OH-terminated amorphous HfO$_{2}$ (6.7 OH nm⁻²), reaction O-H* + Hf(NEtMe)4 → O-Hf(NEtMe)3* + HNEtMe (Hf(NEtMe)4 = tetrakis(ethylmethylamido)hafnium) at a full inhibitor layer of acetic acid (bound by AcOH + OH* → C2H3O2* + H2O; 6.7 per nm²), less one molecule per cell,, 1.19 nm² surface unit cell
functional: HSE06-D3(BJ)//r2SCAN+rVV10
remark: not checked against measurements; a surface atom is drawn up, over an unknown barrier; from a constrained structure, not a true saddle; one patch of a glass that a learned potential made; the true top may be higher
TS energy relative to separated reactants: 0.18 eV
E$_{TS}$(inhibited) − E$_{TS}$(uninhibited), each at its best site: 2.37 eV

methylated a-SiO$_{2}$ slab modeling SiOCH, bearing 2.8 Si-CH$_{3}$ groups and 1.4 OH groups per nm², reaction O-H* + Hf(NMe2)4 → O-Hf(NMe2)3* + HNMe2 (Hf(NMe2)4 = tetrakis(dimethylamido)hafnium) at a full inhibitor layer of (dimethylamino)trimethylsilane (bound by SiMe3(NMe2) + H* → SiC3H9* + C2H7N; 0.7 per nm²), 1.45 nm² surface unit cell
functional: r2SCAN+rVV10
remark: not checked against measurements; one patch of a glass that a learned potential made; the slab may have a lower form; the top may be a constrained point on the way into the layer
TS energy relative to separated reactants: -0.28 eV

amorphous Al2O3 with 7.2 OH per nm², reaction O-H* + MoOF4 → O-MoOF3* + HF, 1.11 nm² cell
functional: rev-vdW-DF2//r2SCAN+rVV10
remark: r2SCAN+rVV10 missed its lab check on barriers; one patch of a glass that a learned potential made; other bonds change too; the slab has a lower form
TS energy relative to separated reactants: -1.03 eV

bare W(110), reaction [C2H5O]* + Hf(NMe2)4 → NMe2* + [C2H5O]Hf(NMe2)3 (Hf(NMe2)4 = tetrakis(dimethylamido)hafnium) at a full inhibitor layer of ethanol (bound by EtOH → C2H5O* + ½ H2; 6.7 per nm²), less one molecule per cell,, 1.48 nm² cell
functional: rev-vdW-DF2//r2SCAN+rVV10
remark: not checked against measurements; from a constrained structure, not a true saddle; the reference layer relaxed to a lower form
TS energy relative to separated reactants: 3.14 eV

amorphous Si$_{3}$N$_{4}$ surface with 4.3 NH$_{2}$ nm⁻² and 4.3 NH nm⁻², reaction [C4H8O]* + Ru(tmm)(CO)3 → [C4H8O]Ru(tmm)(CO)2* + CO (Ru(tmm)(CO)3 = tricarbonyl(trimethylenemethane)ruthenium) at a full inhibitor layer of butanal (bound by butanal → C4H8O*; 0.9 per nm²), 1.16 nm² surface unit cell
functional: rev-vdW-DF2//r2SCAN+rVV10
remark: not checked against measurements; a spectator ligand has slipped on or left its metal; its edge-sharing tetrahedra may be unusually reactive; one patch of a glass that a learned potential made; the slab has a lower form
TS energy relative to separated reactants: 2.31 eV
activation barrier relative to the adsorbed state: 2.95 eV
reaction energy to the adsorbed products, relative to the separated reactants: 2.12 eV
reaction energy between isolated reactants and isolated products: 2.12 eV

bare Ru(0001), reaction Ru(C6H6)(chd) → C12H13Ru* + H* (by C-H scission; Ru(C6H6)(chd) = (benzene)(1,3-cyclohexadiene)ruthenium) at a full inhibitor layer of butanethiol (bound by BuSH → C4H9S* + ½ H2; 5.7 per nm²), 1.57 nm² cell
functional: optB88-vdW//r2SCAN+rVV10
remark: not checked against measurements; a surface atom is drawn up, over an unknown barrier; from a constrained structure, not a true saddle
TS energy relative to separated reactants: 6.43 eV
activation barrier relative to the adsorbed state: 7.12 eV
E$_{TS}$(inhibited) − E$_{TS}$(uninhibited), each at its best site: 8.89 eV